Computed values

DFT-r2SCAN predicts that the (111) surface of Rh in Fm-3m (8.7 Å film) has a DOS near E_F (about ±0.2 eV) of 1.505 states/eV per atom. DFT-PBEsol predicts that a (11-20) slab of Si3Ge2Sn in P3m1, #156 (H-terminated 4.0 Å slab) has an EA of 2.97 eV. optB86b-vdW gives PtCo3GeSi3 in R3, #146 (remark: doubtful: the average over energy may be far from the value at the Fermi level itself, and can even change the other way) a DOS near E_F (about ±0.4 eV) of 0.398 states/eV per atom. DFT (LDA) gives S incorporated on the N sublattice (SN) (site 7 of 8) in ordered Ge0.5Si2.5N4 in Pm, #6 (site fraction 1/16) a calculated width of the largest electronic gap close to E_F of 2.504 eV and a calculated energy gap between occupied and unoccupied states of 0.000 eV. DFT-r2SCAN gives a (0001) slab of Zn3Li in P63/mmc, #194 (8.7 Å thick film) a DOS near E_F (about ±0.2 eV) of 0.290 states/eV per atom. DFT-r2SCAN gives a two-dimensional crystal of MoNbSe4 in Pmmn, #59 (number of layers: 1) (remark: doubtful: it includes the strain energy of another functional's geometry) a formation energy from the elements of -0.83 eV per atom. r²SCAN+rVV10 gives the (100) surface of ZrO2 in Pca21 (7.9 Å film) (remark: doubtful: the cells may differ in a second way, such as a distortion that only some of them made, so their differences needn't come from the stated change) an ionization potential (IP) of 7.64 eV. Measurements on AlAs (F-43m) find an electron affinity of 3.5 eV (300 K). HSE06@PBE gives the (110) surface of zinc-blende AlAs in F-43m (22.3 Å film) an EA of 4.09 eV.